At the OFR2 level, WNi3 [Pm-3m] shows a density of states within about 0.2 eV of the Fermi energy of 1.350 states/eV per atom, an average band velocity magnitude at E_F of 1.871 10⁵ m/s, a spin polarisation of the electronic states near the Fermi level of 51.64 % and a largest on-site spin moment of 0.711 μB.
According to HSE06, TiRhAl6 intermetallic [P4/mmm] has an elastic stiffness coefficient c33 of 197.1 GPa, an elastic stiffness coefficient c44 of 94.62 GPa, a Poisson's ratio ν_H in the Hill approximation of 0.256, a longitudinal wave speed c_L in a polycrystal of 7.288 km s⁻¹, a polycrystalline shear wave velocity of 4.175 km s⁻¹ and a Debye temperature from elastic wave velocities of 560.9 K.
According to PBEsol, Sn2Pb3SeTe4 [R-3m] ((11-20) in-plane biaxial strain of -0.8%) has an energy difference ΔE with respect to the unstrained lattice of 1.206 meV atom⁻¹ and a mean in-plane stress σ_∥ (positive = tensile) of -0.778 GPa.
At the PBEsol level, hexagonal perovskite Ta4Ba5O15 ((0001) in-plane biaxial strain of +3%) shows an energy difference ΔE with respect to the unstrained lattice of 20.48 meV atom⁻¹ and a mean in-plane stress σ_∥ (positive = tensile) of 7.462 GPa.